DFT results

formula	case	theory	remark	closest Mg-Ni approach [Å]	closest Mg-Al approach [Å]	nearest-neighbour Mg–Mg spacing (minimum) [Å]	expansion normal to the boundary relative to the clean boundary [Å]
magnesium replacing nickel at a Σ5 (310)[001] symmetrical tilt boundary in CsCl-structured NiAl	solute coverage of 3.86 nm⁻²	DFT (r2SCAN)	the solute changed the boundary's structure	2.41	2.83	2.86	0.31